Simulation summary

Formula; Symmetry; Case; Theory; Result
HgPbS3Sn; #156; -; MACE-MPA-0 (machine-learned potential); formation energy per atom -0.31 eV per atom
CoMo3Rh2; #187; at 8 GPa; GGA-PBEsol; atomic volume 13.4 Å3/atom
Ga2TeSe; R3m; +1.5% biaxial strain in the (0001) plane; DFT-LDA; atomic volume 26.5 Å3/atom
PbPd5; #155; -; HSE; calculated bandgap energy 0.00 eV